In experiments on DyAs (Fm-3m), the formation enthalpy is -1.69 eV/atom (NaCl structure). HSEsol predicts that rock-salt DyAs has an energy of formation of -1.80 eV per atom.

r2SCAN gives Cd4P2I3 (No. 61) an energy of formation of -0.46 eV per atom.